## Ti2Ir2BiSb (space group P-4m2), on the lattice of Hf2Ir2BiSb
DFT-HSE06 results
average nearest-neighbour interatomic distance: 2.736 Å
mean distance between the titanium site and the 4 closest atoms: 2.746 Å

## HfSiGe2O8 (space group C2/m)
DFT-r2SCAN results
remark: without LO-TO splitting
highest phonon wavenumber at q = 0 (without LO–TO splitting): 851 cm⁻¹

## orthorhombic In1 Sn1 Ti1 (space group Cmcm)
HSE12s results
cell volume per atom: 20.5 Å³ per atom

## monoclinic Hf1 S6 Ti1 Zr1 (space group Cm)
DFT (LDA) results
remark: doubtful: it includes the strain energy of another functional's geometry
mixing energy relative to HfZr2S6 and HfTi2S6 in the C2/m structure: 9.446 meV per atom